Computed values

When LiCrO₂ in C2/m (-1.5% biaxial strain parallel to (001)) is calculated with PBEsol, the unit cell dimension a is 4.780 Å, the lattice parameter b is 2.861 Å, the unit-cell parameter c is 5.113 Å, the density ρ is 4.554 g/cm^3, the mean nearest-neighbor separation is 1.991 Å and the minimum first-shell distance around O is 1.973 Å.
We ran HSE06 on Pb5Hf3Ti2O15 in R3m (at 10 GPa) and found that its unit cell dimension a is 5.621 Å, its unit-cell parameter c is 34.73 Å, its density ρ is 9.998 g/cm^3, its mean nearest-neighbor separation is 2.052 Å, its minimum first-shell distance around Pb is 2.452 Å and its maximum first-shell Pb–neighbour separation r_max is 2.543 Å.